Calculated properties

* tetragonal BaSrF4 (P4/mmm, no. 123): GGA-PBE (remark: doubtful) m_h* (harmonic average over directions) 2.789 m0
* triclinic Si11GeN16 (P1, no. 1): GGA-PBEsol (remark: doubtful) m_h* (harmonic average over directions) 1.383 m0
* cubic perovskite yttrium monoaluminate: GGA-PBEsol m_h* (harmonic average over directions) 0.728 m0
* trigonal NaSbSeTe (P3m1, no. 156): GGA-PBE (remark: doubtful: it relaxed to a cell whose proportions differ from the given one's by over 8%) m_h* (harmonic average over directions) 0.182 m0
* tetragonal barium aluminum tantalate (P4/mmm, no. 123), +1% equibiaxial strain in (001): RPBE (remark: doubtful) m_h* (harmonic average over directions) 1.381 m0
* trigonal InGaP2 (P3m1, no. 156), (10-10) in-plane biaxial strain of -2.25%, no out-of-plane cell relaxation: GGA-PBE m_h* (harmonic average over directions) 0.193 m0, energy difference ΔE with respect to the unstrained lattice 13.20 meV/atom, mean in-plane normal stress in the tension-positive convention -4.081 GPa
* orthorhombic AlB3N3P (Pmm2, no. 25): LDA (remark: doubtful) m_h* (harmonic average over directions) 0.466 m0
* monoclinic GeSi3O8 (C2/m, no. 12): r²SCAN m_h* (harmonic average over directions) 1.257 m0
* vacancy-ordered double perovskite cesium hexachlorostannate(IV), +2.4% strain applied along the [001] axis: PBEsol+D3(BJ) (remark: doubtful) m_h* (harmonic average over directions) 1.642 m0
* orthorhombic HgZn3Te4 (Amm2, no. 38): LDA m_h* (harmonic average over directions) 0.126 m0
* trigonal W4S5Se3 (P3m1, no. 156), -3% equibiaxial strain in (0001): GLLB-SC m_h* (harmonic average over directions) 1.387 m0
* GaVO4 (Cmmm): GGA-PBEsol m_h* (harmonic average over directions) 1.774 m0